Computed values

[r2SCANh] As2 Cd2 Cs1 K1 (P-3m1, trigonal): calculated E_g = 0.65 eV
[LDA] NaCd2AlSe3S (Cm): calculated E_g = 1.43 eV
[HSE06] Ca1 Ge2 Se4 Sr1 (P2/m, monoclinic): calculated E_g = 1.98 eV
[HSE06] Mg1 N1 O1 Sc1 (P4/mmm, tetragonal), at 5 GPa: calculated E_g = 1.94 eV
[PBE0-1/3] Na2S3 (Fdd2): calculated E_g = 4.31 eV
[DD-r2SCANH] Al1 Ga2 P2 Sb1 (Cm, monoclinic): calculated E_g = 1.52 eV
[DD-r2SCANH] MgCu2SiSe4 (Pmn21): calculated E_g = 2.33 eV
[HSE12] 1T-niobium(IV) telluride, +2.25% [11-20] uniaxial strain: calculated E_g = 0.00 eV; vs measured: unstrained NbTe2 (C2/m): band gap 0 eV (a metal, no gap)